Computed values

At the PET-OMAD-S (machine-learned potential) level, Bi1 Cu2 Sb1 (P-6m2) shows a bulk modulus of 80 GPa.

According to PW91, Al1 Sb1 (F-43m) (under biaxial strain of +3% in the (001) plane, other dimensions fixed) has a mh* (harmonic average over directions) of 0.133 m_0. As measured, unstrained Al1 Sb1 (F-43m) has a hole mass of 0.4 m_e (mean value).

At the GW (G0W0 from PBE) level, Ge1 S1 Se3 Sn1 (P3m1) shows a theoretical minimum vertical band gap of 1.068 eV.

According to r2SCAN+D3(BJ)-ATM, ordered Sc0.75Al0.25N (R-3m) (remark: doubtful: it includes the strain energy of another functional's geometry) has an E_f of -2.01 eV/atom.

According to MACE-MPA-0 (machine-learned potential), Cd2 Mg1 O4 Zn1 (Pm) ((001)-plane biaxial strain: +2.4%) has an energy relative to the unstrained structure of 5.602 meV atom⁻¹ and a mean in-plane stress σ∥ (positive = tensile) of 2.615 GPa.

According to PBEsol, N2 Ru1 Zr1 (R-3m) (+1.5% axial strain in the [11-20] direction) has an energy relative to the unstrained structure of 3.403 meV atom⁻¹ and a uniaxial stress σ (positive in tension) of 7.148 GPa.

According to LDA, Fe1 Ni2 Zn1 (Pmmm) has a density of states within about 0.2 eV of the Fermi energy of 0.719 states/eV per atom, a mean magnitude of the group velocity on the Fermi surface of 3.496 10⁵ m/s, a near-EF spin polarization of -53.24 % and a largest atomic spin magnetic moment of 2.693 μB.

According to PBEsol, Ti3C2 MXene (P6_3/mmc) (at 2 GPa) (remark: doubtful) has a density of states within about 0.2 eV of the Fermi energy of 0.279 states/eV per atom.

At the r2SCAN+D3(BJ)-ATM level, Al1 Ga4 N6 Sc1 (Cm) (-2.4% axial strain in the [001] direction) shows a mh* (harmonic average over directions) of 0.711 m_0, an energy relative to the unstrained structure of 4.893 meV atom⁻¹ and a uniaxial stress σ (positive in tension) of -5.472 GPa.

At the PBE level, Co1 Fe1 (Cmmm) (-1% axial strain in the [001] direction) shows a density of states within about 0.2 eV of the Fermi energy of 0.862 states/eV per atom, a mean magnitude of the group velocity on the Fermi surface of 3.603 10⁵ m/s, a near-EF spin polarization of -61.62 % and a largest atomic spin magnetic moment of 2.531 μB. Experiment gives unstrained Co1 Fe1 (ordered CsCl type, Pm-3m) an ordered moment of 3.05 μB (for Fe, approximate).

At the PBEsol level, Ag2 S1 (Cmcm) ((001)-plane biaxial strain: -0.5%) shows a maximum first-shell bond length around silver of 2.624 Å and a strain perpendicular to the (001) plane of 0.953 %.

According to LDA, Sn2CSi (P-4m2) has a volume per atom of 20.5 A^3/atom.